First-principles data

| Compound | Space group | Theory | Remark | Result | observed |
|---|---|---|---|---|---|
| CuAu-ordered copper gallium telluride | - | r2SCAN | doubtful: the gap is so narrow that the bands may be crossed or inverted | theoretical minimum direct band gap 0.211 eV | CuGaTe2 (chalcopyrite, I-42d): band gap = 1.23 eV |
| MgBi2O6 | C2/m | HSE06 | - | theoretical band gap E_g 1.55 eV | MgBi2O6 (P42/mnm): optical gap = 1.61 eV (diffuse reflectance) |